DFT results

PBEsol run on Al2 As3 Ga1 (Immm, #71), (001) facet, 22.4 Å thick film finished: surface energy σ = 0.87 J m⁻²
r2SCAN run on Al1 As2 Ga3 P2 (P1, #1), substitutional germanium on the gallium site (Ge_Ga) (site 3 of 3), 1/12 substitution finished: cell length a = 3.953 Å, b lattice parameter = 6.811 Å, lattice parameter c = 6.836 Å, mean distance between the dopant and its 4 nearest neighbours = 2.471 Å, relative change in volume per atom = 0.831 %
PBEsol run on Al3 Ir1 (Pm-3m, #221), (111) facet, 8.9 Å thick film (remark: doubtful: the k-mesh, or the interpolation on it, may be too coarse) finished: surface energy σ = 1.07 J m⁻²
r2SCAN run on Hf3 N4 O6 Zr3 (Cm, #8), substitutional carbon on the nitrogen site (C_N) (site 4 of 4), dopant: C, 12.5% finished: net spin magnetic moment per cell = 1 μB, largest single-site spin moment (m_max) = 0.317 μB
r2SCAN+rVV10 run on C1 Te2 Ti2 (I4/mmm, #139), freestanding sheet, 1L finished: mean NN distance = 2.376 Å, thickness between the outermost atoms = 3.893 Å, cell length a = 4.135 Å
optB88-vdW run on Mo1 Se3 Te1 W1 (P3m1, #156), substitutional tantalum on the tungsten site (Ta_W), 1/4 substitution (remark: doubtful: the moment doesn't fit the electron count, so bands are partly filled on this k-mesh) finished: net spin magnetic moment per cell = 0.601 μB, largest single-site spin moment (m_max) = 0.118 μB
r2SCAN+SOC run on O4 Ti1 W1 (I-4m2, #119), (100) facet, 5.8 Å thick film finished: work function Φ = 4.49 eV
optB88-vdW run on Al1 B1 N2, freestanding sheet finished: electron affinity = 1.91 eV
r2SCAN+D3(BJ) run on Mo1 S1 Se1 (P-3m1, #164), neutral interstitial molybdenum (Mo_i), 24 atoms per supercell finished: maximum change in position of a host atom = 0.042 Å
PBEsol run on InScN2 (Cm), (010) surface, 5.3 Å film finished: electron affinity = 3.46 eV
optB88-vdW run on Zn2AsBr (R3m), sheet, 2 layers finished: work function Φ = 4.12 eV
TPSS run on Au5Sn (R32) (remark: doubtful) finished: DOS within ~0.4 eV of E_F = 0.256 states/eV per atom